Calculated properties

| formula | symmetry | theory | result |
|---|---|---|---|
| Rb2CeUTe4 | P2/m, #10 | r²SCAN+rVV10 | electrons per atom (filled shells, U 5f) 3.2; band centre from the valence band top (filled shells, U 5f) -0.18 eV; electrons per atom (filled shells, Te 5s) 1.7; band centre from the valence band top (filled shells, Te 5s) -10.97 eV; electrons per atom (filled shells, Te 5p) 4.7; band centre from the valence band top (filled shells, Te 5p) -2.62 eV |
| Ti3Ru2Sn3 | P-62m, #189 | r²SCAN | energy of formation -0.41 eV/atom |
| La3Rh7Ir2 | R-3m, #166 | r²SCAN | volume 18.2 Å³/atom |
| Ca2Pd6Bi | C2/m, #12 | r²SCAN | electrons per atom (filled shells, Pd 4d) 9.4; band centre from the Fermi level (filled shells, Pd 4d) -2.72 eV; electrons per atom (filled shells, Bi 6s) 1.7; band centre from the Fermi level (filled shells, Bi 6s) -11.87 eV; electrons per atom (filled shells, Bi 6p) 3.4; band centre from the Fermi level (filled shells, Bi 6p) -4.03 eV |